Pb6B10O21 (space group P-1)
functional: r2SCAN
energy separation between the two highest valence bands: 0.23 eV

PmAcS3 (space group Pnma)
functional: r²SCAN+rVV10
energy separation between the two highest valence bands: 0.00 eV

chalcopyrite-type CuPN2
functional: r2SCAN
energy separation between the two highest valence bands: 0.02 eV

C28H38Cl2Cu2N2P2PtS2 (space group P-1)
functional: r²SCAN+rVV10
energy separation between the two highest valence bands: 0.06 eV

KTl2MgF5 (space group Immm)
functional: r2SCAN
energy separation between the two highest valence bands: 0.07 eV

SrZnSbBr (space group R-3m)
functional: r²SCAN+rVV10
energy separation between the two highest valence bands: 0.00 eV

GaAlP2 (space group I-42d)
functional: r2SCAN
energy separation between the two highest valence bands: 0.00 eV

LaSe2F (space group Pm)
functional: r²SCAN+rVV10
energy separation between the two highest valence bands: 0.92 eV

Fr2Pd3Te4 (space group Fmmm)
functional: r²SCAN+rVV10
energy separation between the two highest valence bands: 0.44 eV

NaSr2ReN4 (space group P21/m)
functional: r2SCAN
energy separation between the two highest valence bands: 0.22 eV

In2Ti2O7 (space group C2/m)
functional: r2SCAN
energy separation between the two highest valence bands: 0.05 eV

RbMgAlS3 (space group Cmcm)
functional: r2SCAN
energy separation between the two highest valence bands: 0.00 eV

Tl3ZrSb3S8 (space group R-3m)
functional: r²SCAN+rVV10
energy separation between the two highest valence bands: 0.02 eV

LaBiS3 (space group P21/m)
functional: r²SCAN+rVV10
energy separation between the two highest valence bands: 0.02 eV

Na2CaTiO4 (space group I-42m)
functional: r2SCAN
energy separation between the two highest valence bands: 0.00 eV

Ca3N2 (space group P-3m1)
functional: r2SCAN
energy separation between the two highest valence bands: 0.11 eV